non-crystalline HfO₂ with an areal fluorine density of 6.7 atoms nm⁻², reaction F* + MoOCl4 → Cl* + MoOFCl3, 1.19 nm² periodic slab, gas held at 10 Pa; transition-state theory on rev-vdW-DF2//r2SCAN+rVV10 (remark: this method missed its lab check on sticking probabilities; one patch of a glass that a learned potential made; the slab has a lower form; with estimated vibrations); Arrhenius parameter E_a for the rate constant from the adsorbed state at 250 °C: 1.06 eV; log10 k_fwd (k_fwd in s⁻¹, adsorbed reactant) at 250 °C: 2.6; base-10 logarithm of the reverse rate coefficient in s⁻¹ at 250 °C: 4.9; log10 of the reaction probability at 250 °C: -3.7
amorphous Al2O3 with 7.2 OH per nm², reaction O-H* + MoCl5 → O-MoCl4* + HCl at a full inhibitor layer of (dimethylamino)dimethyl(3,3,3-trifluoropropyl)silane (bound by SiMe2(C2H4CF3)(NMe2) + H* → SiC5H10F3* + C2H7N; 1.8 per nm²), 1.11 nm² cell, gas at 10 Pa; transition-state theory on optB88-vdW//r2SCAN+rVV10 (remark: not checked against measurements; an unconfirmed saddle; one patch of a glass that a learned potential made; the slab has a lower form; with estimated vibrations); Arrhenius parameter E_a for the rate constant from the adsorbed state at 400 °C: 1.19 eV; log10 k_fwd (k_fwd in s⁻¹, adsorbed reactant) at 400 °C: 4.9; base-10 logarithm of the reverse rate coefficient in s⁻¹ at 400 °C: 5.9; log10 of the reaction probability at 400 °C: -8.3
bare c-TaN(100) (distorted), reaction [C5H4N]* + MoO2Cl2 → Cl* + [C5H4N]MoO2Cl* at a full inhibitor layer of pyridine (bound by pyridine → C5H4N* + ½ H2; 5.2 per nm²), lateral cell area: 1.54 nm²; rev-vdW-DF2//r2SCAN+rVV10 (remark: not checked against measurements; a higher saddle may lie on the way; from a constrained structure, not a true saddle; its electronic state is in doubt; the ideal slab's distortion is peculiar to this cell; the reference layer relaxed to a lower form; the top is only an upper limit; the top may be a constrained point on the way into the layer); transition-state energy relative to the separated reactants: 2.61 eV
pristine Ru(0001), reaction Ru(acac)3 → C15H20O6Ru* + H* (by C-H scission; Ru(acac)3 = tris(acetylacetonato)ruthenium), lateral cell area: 1.57 nm²; RPBE//r2SCAN+rVV10 (remark: not checked against measurements); ΔE_rxn (separated reactants → adsorbed products, surface annealed): 0.77 eV